Computed values

Within r2SCAN shifted to the HSE06 gap, monoclinic Be3(AsO4)2·2H2O (C2/c) is found to have a n at 589 nm along the indicatrix axis 45° from the crystallographic c axis of 1.61, a n(589 nm) at 41° from the a axis of 1.62 and an index of refraction for b-polarized light (589 nm) of 1.63.

Within r2SCAN+U+rVV10 shifted to the HSE06 gap, trigonal Mn2PdI6 (P-31m) is found to have a real part of the refractive index at 589 nm with the electric field perpendicular to c of 3.03 and a refractive index along the c axis at 589 nm of 2.04.

monoclinic BaTi3(BO3)4 (C2) was studied in r2SCAN+U shifted to the HSE06 gap, where its n at 589 nm along the indicatrix axis 44° from the crystallographic c axis equals 1.62, its index of refraction for b-polarized light (589 nm) equals 1.84 and its n(589 nm) at 22° from the a axis equals 1.95.

Within r2SCAN+rVV10 shifted to the HSE06 gap, hexagonal GdScH2Br4 (P-6m2) is found to have a real part of the refractive index at 589 nm with the electric field perpendicular to c of 2.32 and a refractive index along the c axis at 589 nm of 2.17.